First-principles data

formula, symmetry, case, method, remark, result, observed
trigonal ordered Mg0.5Zn0.5O, P3m1, "neutral point defect V_{Mg}, supercell size: 36 atoms, reference: pure elements", DFT (PBEsol), -, formation enthalpy 8.49 eV, -
rhombohedral CrBr3, -, "free-standing 2D crystal, layer number N = 1", DFT (r2SCAN), -, maximum local spin moment 3.042 μ_B, -
AlNbO4, P21, "(100) surface, 9.7 Å film", DFT (PBEsol), -, avg. NN distance rNN 1.864 Å; z_max − z_min of the slab's atomic positions 9.244 Å; separation of the closest pair of atoms 1.786 Å, -
tetragonal copper cadmium titanium sulfide Cu2CdTiS4, I-42m, -, PET-OMat-S (machine-learned potential), -, single-crystal elastic constant C44 23.46 GPa, -
In5As4Sb, Cm, "Pb substituting for In (site 1 of 5), 10% Pb", DFT (PBEsol), -, length of lattice vector a 14.59 Å; length of lattice vector b 4.411 Å; cell parameter along the c axis 10.76 Å; average distance from the dopant site to its 4 nearest neighbors 2.787 Å; per-atom volume change ΔV/V0 2.224 %, -
cubic ordered SrSe0.75S0.25, Pm-3m, -, PET-OMAD-S+D3(BJ) (machine-learned potential), -, cell volume per atom 27.8 Å^3/atom, -
monoclinic TaSnS2Se2, Pm, "free-standing 2D crystal, number of layers: 2", r²SCAN+SOC, -, theoretical band gap 0.00 eV, -
Mg3ZnO4, C2/m, "(010) surface, 6.0 Å film", RPBE, -, ionization energy 4.59 eV, -
NiAs-type NiSb, -, "neutral point defect V_{Sb}, Sb-rich limit, 48-atom supercell", DFT (PBEsol), doubtful: it includes the strain energy of another functional's geometry, formation enthalpy 2.60 eV, -
monoclinic hafnium tin selenide HfSn2Se6, C2/m, "neutral point defect Cu_{i}, 27-site supercell", PBE+D3(BJ), -, theoretical occupied-unoccupied gap 0.000 eV, -
monoclinic Ga4Al4N2As5P, Cm, -, DFT (PBE), -, cell volume per atom 19.4 Å^3/atom, -
(1 1 1)-oriented fluorite-type NiSi2 surface, -, 12.4 Å thin film, DFT (LDA), -, WF 4.69 eV, NiSi2 (Fm-3m): work function 5.03 eV